Calculated properties

Calculations on C in place of O near the interface of amorphous SiO2 atop amorphous InGaZnO4 in model 2 (within non-crystalline InGaZnO4, 1.9 Å from interface no. 1) with DFT-r2SCAN (remark: one site in one model; one charge is only metastable; the glass itself may hold the carrier; includes a wider rearrangement of the stack; an unsure charge correction; the same calculation in HSE06 missed its lab check) yield a (+6/+4) charge transition level above the VBM of amorphous InGaZnO4 of 2.51 eV.